{"compound": "nickel monosilicide", "space_group": "Pnma", "system": "MnP-type structure, axes b < a < c, in biaxial tension in (100), equal strains in the plane, free along its normal", "method": "r²SCAN", "in-plane normal stress (along [010], at the highest stress, positive in tension) [GPa]": 12.7, "in-plane normal stress (perpendicular to [010] in the plane, at the highest stress, positive in tension) [GPa]": 13.0, "shortest Ni-Ni distance (among the unstrained crystal's neighbours, at the highest stress) [Å]": 2.47, "longest Ni-Ni distance (among the unstrained crystal's neighbours, at the highest stress) [Å]": 3.03, "shortest Si-Si distance (among the unstrained crystal's neighbours, at the highest stress) [Å]": 2.75, "longest Si-Si distance (among the unstrained crystal's neighbours, at the highest stress) [Å]": 2.75}
{"compound": "Al2O3", "space_group": "R-3c", "system": "corundum-type structure, in uniaxial strain normal to (10-10), lateral lattice held", "method": "r²SCAN", "in-plane normal stress (along [-12-10], at the highest stress, positive in tension) [GPa]": 18.9, "in-plane normal stress (perpendicular to [-12-10] in the plane, at the highest stress, positive in tension) [GPa]": 7.23, "shortest Al-O distance (among the unstrained crystal's neighbours, at the highest stress) [Å]": 1.85, "longest Al-O distance (among the unstrained crystal's neighbours, at the highest stress) [Å]": 2.30}
{"compound": "ruthenium monoaluminide", "space_group": "Pm-3m", "system": "in biaxial tension in (100), equal strains in the plane, free along its normal", "method": "r²SCAN", "remark": "run without spin, though a magnetic state lies lower at the highest stress; past the first instability in r2SCAN", "in-plane normal stress (along [010], at the highest stress, positive in tension) [GPa]": 33.4, "in-plane normal stress (perpendicular to [010] in the plane, at the highest stress, positive in tension) [GPa]": 33.4, "shortest Ru-Ru distance (among the unstrained crystal's neighbours, at the highest stress) [Å]": 2.7, "longest Ru-Ru distance (among the unstrained crystal's neighbours, at the highest stress) [Å]": 3.46, "shortest Al-Al distance (among the unstrained crystal's neighbours, at the highest stress) [Å]": 2.7, "longest Al-Al distance (among the unstrained crystal's neighbours, at the highest stress) [Å]": 3.46}
{"compound": "wolfram", "space_group": "Im-3m", "system": "in biaxial tension in (100), equal strains in the plane, free along its normal", "method": "r²SCAN", "in-plane normal stress (along [010], at the highest stress, positive in tension) [GPa]": 35.8, "in-plane normal stress (perpendicular to [010] in the plane, at the highest stress, positive in tension) [GPa]": 35.8, "shortest W-W distance (among the unstrained crystal's neighbours, at the highest stress) [Å]": 2.85, "longest W-W distance (among the unstrained crystal's neighbours, at the highest stress) [Å]": 3.45}
{"compound": "gallium(III) nitride", "space_group": "P63mc", "system": "wurtzite structure, in uniaxial strain normal to (10-10), lateral lattice held", "method": "r²SCAN", "in-plane normal stress (along [-12-10], at the highest stress, positive in tension) [GPa]": 9.00, "in-plane normal stress (perpendicular to [-12-10] in the plane, at the highest stress, positive in tension) [GPa]": 8.93, "shortest Ga-N distance (among the unstrained crystal's neighbours, at the highest stress) [Å]": 1.98, "longest Ga-N distance (among the unstrained crystal's neighbours, at the highest stress) [Å]": 2.23}
{"compound": "aluminium", "space_group": "Fm-3m", "system": "in uniaxial strain normal to (100), lateral lattice held", "method": "r²SCAN", "remark": "past the first instability in r2SCAN", "in-plane normal stress (along [010], at the highest stress, positive in tension) [GPa]": 7.18, "in-plane normal stress (perpendicular to [010] in the plane, at the highest stress, positive in tension) [GPa]": 7.18, "shortest Al-Al distance (among the unstrained crystal's neighbours, at the highest stress) [Å]": 2.82, "longest Al-Al distance (among the unstrained crystal's neighbours, at the highest stress) [Å]": 3.27}
{"compound": "LN", "space_group": "R3c", "system": "LiNbO3-type structure, in uniaxial strain normal to (0001), lateral lattice held", "method": "r²SCAN", "remark": "past the first instability in r2SCAN", "in-plane normal stress (along [2-1-10], at the highest stress, positive in tension) [GPa]": 4.83, "in-plane normal stress (perpendicular to [2-1-10] in the plane, at the highest stress, positive in tension) [GPa]": 4.83, "shortest Nb-O distance (among the unstrained crystal's neighbours, at the highest stress) [Å]": 1.85, "longest Nb-O distance (among the unstrained crystal's neighbours, at the highest stress) [Å]": 2.41, "shortest Li-O distance (among the unstrained crystal's neighbours, at the highest stress) [Å]": 2.12, "longest Li-O distance (among the unstrained crystal's neighbours, at the highest stress) [Å]": 2.43}
{"compound": "InP", "space_group": "F-43m", "system": "in uniaxial strain normal to (100), lateral lattice held", "method": "r²SCAN", "in-plane normal stress (along [010], at the highest stress, positive in tension) [GPa]": 4.58, "in-plane normal stress (perpendicular to [010] in the plane, at the highest stress, positive in tension) [GPa]": 4.58, "shortest In-P distance (among the unstrained crystal's neighbours, at the highest stress) [Å]": 2.93, "longest In-P distance (among the unstrained crystal's neighbours, at the highest stress) [Å]": 2.93}